First-principles data

r2SCAN meta-GGA run on YScO2H2 (P-4m2) (remark: without LO-TO splitting) finished: ω_max(Γ) = 1253 1/cm
DFT (PBEsol) run on YScPdPt (Amm2) (remark: without LO-TO splitting) finished: ω_max(Γ) = 201 1/cm
DFT (PBEsol) run on BaAg2Ge3 (P6/mmm) (remark: without LO-TO splitting) finished: ω_max(Γ) = 192 1/cm
rVV10 run on ZrHfS3Te (P3m1) (remark: without LO-TO splitting) finished: ω_max(Γ) = 311 1/cm